DFT results

compound & case & theory & remark & result \\
\hline
gas-phase reaction Al(nPr)Cl2 → AlHCl2 + propene & - & r2SCAN-D4//PBE0-D3(BJ) & the same calculation in ωB97M-V missed its lab check; the saddle lies below the separated products & single-step enthalpy barrier at 298 K 117.7 kJ mol⁻¹ \\
gas-phase reaction WF5 + SiH4 → WHF4 + SiH3F & - & r2SCAN-D4//PBE0-D3(BJ) & not checked against measurements & enthalpy of activation at 298 K (one step, relative to separated reactants) 27.5 kJ mol⁻¹ \\
gas-phase oxidative addition Ir(MeCp) + NH3 → IrH(MeCp)(NH2) & - & PW6B95-D3(BJ)//ωB97X-D3(BJ) & the same calculation in ωB97M-V missed its lab check on activation energies; strong spin-orbit coupling is left out & ΔH‡ (298 K, singlet path, vs. separated reactants) -76.1 kJ mol⁻¹ \\
gas-phase reaction Ta(iBu)Cl4 → TaHCl4 + Me2C=CH2 & - & ωB97M-V//PBE0-D3(BJ) & not checked against measurements; the saddle lies below the separated products & single-step enthalpy barrier at 298 K 79.4 kJ mol⁻¹; Gibbs free energy of activation at 298 K and 1 bar (one step) 85 kJ mol⁻¹; Gibbs free energy of activation at 500 K and 1 bar (one step) 87 kJ mol⁻¹; Gibbs free energy of activation at 700 K and 1 bar (one step) 89 kJ mol⁻¹ \\
gas-phase reaction RuCl3 + SiH4 → RuHCl2 + SiH3Cl & - & CCSD(T)//PBE0-D3(BJ) & not checked against measurements; the program warned about an electronic state; the reactants first form a complex; oxidative addition wasn't searched & enthalpy of activation at 298 K (one step, relative to separated reactants) -41.4 kJ mol⁻¹ \\
the gas-phase reaction AsH2(tBu) → AsH + isobutane & - & ωB97M-V//PBE0-D3(BJ) & not checked against measurements; the products need a change of spin & single-step enthalpy barrier at 298 K 200.7 kJ mol⁻¹; Gibbs free energy of activation at 298 K and 1 bar (one step) 199 kJ mol⁻¹; Gibbs free energy of activation at 500 K and 1 bar (one step) 199 kJ mol⁻¹; Gibbs free energy of activation at 700 K and 1 bar (one step) 199 kJ mol⁻¹ \\
the gas-phase reaction Al(C2H5)2(MeCp) → AlH(C2H5)(MeCp) + C2H4 & - & optB88-vdW//PBE0-D3(BJ) & the same calculation in ωB97M-V missed its lab check on main-group barriers & single-step activation enthalpy at 298 K 130.5 kJ mol⁻¹ \\
ligand exchange between TiCl$_{4}$ and SiH$_{3}$N(CH$_{3}$)$_{2}$ to give Ti(N(CH$_{3}$)$_{2}$)Cl$_{3}$ and SiH$_{3}$Cl in the gas phase & - & ωB97M-V//ωB97X-D3(BJ) & not checked against measurements & ΔH‡ (298 K, singlet path, vs. separated reactants) 31.2 kJ mol⁻¹ \\
gas-phase reaction W((CH3)3CN)2(N(CH3)2)2 → W((CH3)3CN)2(CH3NCH2) + HN(CH3)2 & - & rev-vdW-DF2//PBE0-D3(BJ) & the same calculation in ωB97M-V missed its lab check on main-group barriers; the saddle lies below the separated products & single-step activation enthalpy at 298 K 167.5 kJ mol⁻¹ \\
gas-phase reaction BiCl3 + HF → BiFCl2 + HCl & - & ωB97M-V//PBE0-D3(BJ) & not checked against measurements; the barrier from the reactants' complex may be much higher & enthalpy of activation at 298 K (one step, relative to separated reactants) 36.6 kJ mol⁻¹; ΔG^‡ at 298 K, 1 bar for one step, referenced to isolated reactants 76 kJ mol⁻¹; ΔG^‡ at 500 K, 1 bar for one step, referenced to isolated reactants 104 kJ mol⁻¹; ΔG^‡ at 700 K, 1 bar for one step, referenced to isolated reactants 132 kJ mol⁻¹ \\
gas-phase reaction SiHMe3 + HF → SiHMe2F + CH4 & - & CCSD(T)//PBE0-D3(BJ) & not checked against measurements; the barrier from the reactants' complex may be much higher & enthalpy of activation at 298 K (one step, relative to separated reactants) 157.5 kJ mol⁻¹ \\
gas-phase reaction Si(OCH3)3(CH2CH2CH3) + C6H5OH → Si(OCH3)2(OC6H5)(CH2CH2CH3) + CH3OH & second reactant: a molecular model of a phenolic hydroxyl; surface modeled: an oxidised carbon mask, or a resist & PW6B95-D3(BJ)//ωB97X-D3(BJ) & not checked against measurements & ΔH‡ (298 K, singlet path, vs. separated reactants) 86.1 kJ mol⁻¹ \\